{"formula": "NdCsO2", "sg": "R-3m, #166", "case": "at 8 GPa", "xc": "PBEsol", "total magnetic moment per atom [Bohr magnetons per atom]": 0.75}
{"formula": "RuScNaH6", "sg": "F-43m, #216", "xc": "evGW0@r²SCAN", "calculated VBM–CBM gap [eV]": 3.98}